DFT results

PBE+D3(BJ) run on cubic strontium fluoride (space group Fm-3m, No. 225), (001) in-plane biaxial strain of +0.5% finished: E_strain = 0.198 meV atom⁻¹, mean in-plane normal stress in the tension-positive convention = 0.652 GPa
PET-MAD-S 1.6 (machine-learned potential) run on G-phase Ti6Ni16Ge7, (110) in-plane biaxial strain of +2.4% finished: E_strain = 13.00 meV atom⁻¹, mean in-plane normal stress in the tension-positive convention = 6.731 GPa
rev-vdW-DF2 run on hexagonal SiGeC2 (space group P-6m2, No. 187), (10-10) in-plane biaxial strain of -0.75% finished: E_strain = 1.246 meV atom⁻¹, mean in-plane normal stress in the tension-positive convention = -1.725 GPa
PET-MAD-S 1.6 (machine-learned potential) run on sillimanite (Al2SiO5) (space group Pnma, No. 62), +1% axial strain in the [001] direction finished: E_strain = 0.752 meV atom⁻¹, uniaxial stress σ (positive in tension) = 2.345 GPa
GGA-PBEsol run on Ba2TiSnO6 (space group P4/mmm), +1% uniaxial strain along [001] finished: E_strain = 0.887 meV atom⁻¹, uniaxial stress σ (positive in tension) = 2.339 GPa
DFT-LDA run on trigonal Zn2SSe (space group P3m1, No. 156), (0001) in-plane biaxial strain of +2.4% finished: E_strain = 10.94 meV atom⁻¹, mean in-plane normal stress in the tension-positive convention = 3.468 GPa
SCAN run on SiGe (space group P63mc), -3% biaxial strain in the (11-20) plane finished: E_strain = 24.61 meV atom⁻¹, mean in-plane normal stress in the tension-positive convention = -6.281 GPa
PET-MAD-S 1.6 (machine-learned potential) run on orthorhombic PdNiSi2 (space group Pmn21, No. 31), (100) in-plane biaxial strain of -1% finished: E_strain = 1.429 meV atom⁻¹, mean in-plane normal stress in the tension-positive convention = -1.669 GPa
PET-MAD-S 1.6 (machine-learned potential) run on tetragonal MgTe3 (space group P-421m, No. 113), (001) in-plane biaxial strain of -1% finished: E_strain = 1.955 meV atom⁻¹, mean in-plane normal stress in the tension-positive convention = -0.916 GPa
SevenNet-l3i5 (machine-learned potential) run on cubic Nb6CoCu (space group Pm-3, No. 200), -0.8% axial strain in the [001] direction finished: E_strain = 0.575 meV atom⁻¹, uniaxial stress σ (positive in tension) = -1.389 GPa
rigid-ion Morse (force field) run on monoclinic MgZn3O4 (space group Pm, No. 6), (010) in-plane biaxial strain of -0.75% finished: E_strain = 0.870 meV atom⁻¹, mean in-plane normal stress in the tension-positive convention = -1.570 GPa
vdW-DF-cx run on trigonal Ga4TeSe3 (space group P3m1, No. 156), uniaxial ε_[11-20] = +2.4%, ε_⊥ = 0 finished: E_strain = 3.971 meV atom⁻¹, uniaxial stress σ (positive in tension) = 1.746 GPa
MEAM (force field) run on NiCu2 (space group I4/mmm), +1.6% biaxial strain in the (001) plane, other dimensions held finished: E_strain = 5.845 meV atom⁻¹, mean in-plane normal stress in the tension-positive convention = 4.892 GPa
GGA-PBEsol run on alpha-quartz SiO2 (space group P3221), -3% uniaxial strain along [1-100] finished: E_strain = 2.976 meV atom⁻¹, uniaxial stress σ (positive in tension) = -2.108 GPa
Stillinger-Weber (force field) run on zinc-blende ZnSe (space group F-43m), -2.25% biaxial strain in the (110) plane, other dimensions held finished: E_strain = 10.75 meV atom⁻¹, mean in-plane normal stress in the tension-positive convention = -3.602 GPa
PET-OMAD-S (machine-learned potential) run on orthorhombic palladium monosilicide, (001) in-plane biaxial strain of +1.5% finished: E_strain = 3.784 meV atom⁻¹, mean in-plane normal stress in the tension-positive convention = 2.684 GPa